Within EAM (force field), Co4Ni [Immm] ((100) biaxial strain, ε = +2%) is found to have a V/N of 11.9 A^3/atom. Within HSE, Y4CoNi3Sn2 [Cm] is found to have an average DOS within approximately ±0.2 eV of the Fermi level of 0.402 states/eV per atom. In the lab, unstrained Bi2Se3 (trigonal, R-3m) shows an electron mass of 0.15 m_e (density-of-states). Bi2Se3 [P31c] (+2% biaxial strain in the (10-10) plane, other dimensions held) was studied in GGA-PBEsol, where its conduction-band effective mass equals 0.26 m0. Within DFT-LDA, Sc4SnSe3 [Cmmm] ((010) biaxial strain, ε = -2.25%) is found to have an average DOS within approximately ±0.2 eV of the Fermi level of 0.473 states/eV per atom. Cu5Ni [P4/mmm] was studied in GGA-PBEsol, where its V/N equals 11.2 A^3/atom. M-Nb2O5 [I4/mmm] (+1% uniaxial strain along [110]) was studied in r²SCAN, where its strain energy Es equals 1.218 meV per atom and its uniaxial tensile stress (negative in compression) equals 2.663 GPa. Within r²SCAN, Mg3CdN2O [P4/mmm] is found to have a formation energy per atom of -1.11 eV per atom. Within vdW-DF-cx, titanium aluminum carbide 312 [P63/mmc] (shear strain of +4.5% between the [1-100] and [0001] directions) is found to have an average DOS within approximately ±0.4 eV of the Fermi level of 0.329 states/eV per atom. Within PET-OMAD-S (machine-learned potential), Cd2Zn3Ga3 [R32] is found to have a formation energy per atom of 0.08 eV per atom. Within r²SCAN, Ge3Se4 [C2/m] (under biaxial strain of +1.6% in the (010) plane, other dimensions fixed) is found to have a mean NN distance of 2.652 Å, a minimum first-shell coordination distance d_min of Se of 2.606 Å and a d_max from Se to its first coordination shell of 2.854 Å. Within r²SCAN, CaTiF5 [C2/c] is found to have a formation energy per atom of -3.91 eV per atom. Within RPA@PBEsol, FeGeAl [I4mm] (remark: doubtful: it includes the strain energy of another functional's geometry) is found to have a formation energy per atom of -0.13 eV per atom. trilithium arsenate [P-43n] (under biaxial strain of +3% in the (001) plane, other dimensions fixed) was studied in LAK, where its E_onset (α = 10 μm⁻¹) equals 5.786 eV, its reflectance R at λ = 589 nm equals 6.581 %, its n at 589 nm equals 1.690, its imaginary part of the refractive index at 589 nm equals 0.000, its n at 193 nm equals 2.031 and its imaginary part of the refractive index at 193 nm equals 0.272. Pb3SnSeTe2S [Pmm2] (Pmm2 site ordering, fraction of unlike pairs = 46%) was studied in r²SCAN, where its V/N equals 31.0 A^3/atom. C34H54Te2 [P-1] was studied in DFT-LDA, where its conduction-band effective mass equals 1.57 m0. Within HSE12s, AgLi2AcBi2 [P-3m1] is found to have a calculated bandgap energy of 0.48 eV. Within BEEF-vdW, AlRu7 [P2/m] is found to have an average DOS within approximately ±0.2 eV of the Fermi level of 1.129 states/eV per atom. Within MACE-MPA-0 (machine-learned potential), Y2CrRu2 [Immm] (remark: doubtful: it relaxed to a cell whose proportions differ from the given one's by over 8%; without LO-TO splitting) is found to have an ω_max(Γ) of 163 cm-1. Nb2NiAl3 [R-3m] was studied in r²SCAN, where its formation energy per atom equals -0.57 eV per atom. Within r²SCAN, Y8ON [C2] is found to have a minimum first-shell coordination distance d_min of N of 2.188 Å and a d_max from N to its first coordination shell of 2.197 Å. Within r2SCAN+D3(BJ), TaPt2S2Se4 [P3m1] (+2% strain applied along the [11-20] axis) is found to have an average DOS within approximately ±0.2 eV of the Fermi level of 0.260 states/eV per atom, a strain energy Es of 3.303 meV per atom and a uniaxial tensile stress (negative in compression) of 2.491 GPa. MnNi3Pd [I4mm] was studied in GGA-PBEsol, where its average DOS within approximately ±0.2 eV of the Fermi level equals 1.412 states/eV per atom, its DOS spin polarization near EF equals -6.60 % and its largest local spin magnetic moment μ_spin equals 2.935 Bohr magnetons. Rh7Sn3 [C2/m] (+3% strain applied along the [010] axis) was studied in r²SCAN (remark: doubtful), where its strain energy Es equals 6.702 meV per atom. MnCo2Ga3 [P4/mmm] (at 12 GPa) was studied in GGA-PBEsol, where its V/N equals 11.2 A^3/atom. Li3MgCd4 [P-4m2] was studied in r²SCAN, where its mass density equals 5.437 g/cm3, its mean NN distance equals 2.881 Å, its unit-cell parameter a equals 4.689 Å, its length of lattice vector c equals 6.872 Å and its ⟨dNN⟩ (Cd site, 10-fold coordination) equals 2.987 Å. Pb3Sn3SSe5 [P3m1] was studied in TPSS, where its calculated minimum direct band gap equals 0.217 eV. TiGeO4 [I-4] (at the lattice parameters of SiGeO4) was studied in HSE, where its calculated minimum direct band gap equals 6.345 eV and its median photon energy of the optical transitions equals 10.09 eV. Within rVV10, InSnCrCl6 [P3] is found to have a conduction-band effective mass of 1.69 m0. Within r²SCAN, BaPdRhGe2 [F222] (ordered F222 structure) is found to have a calculated bandgap energy of 0.00 eV. CoNi2 [Cmcm] was studied in HSE03, where its V/N equals 11.1 A^3/atom. Cr2Rh3 [I4/mmm] was studied in r²SCAN, where its V/N equals 12.8 A^3/atom. Be2Si2BiAs3 [C2] was studied in HSE, where its ⟨dNN⟩ (Bi site, 4-fold coordination) equals 2.536 Å.